Calculated properties

| Formula | Symmetry | Functional | Result |
|---|---|---|---|
| TiMoGe2Si2 | #22 | DFT-LDA | calculated energy gap 0.00 eV |
| Ti2N2S | #36 | GGA-PBEsol | average volume per atom 17.7 A^3/atom |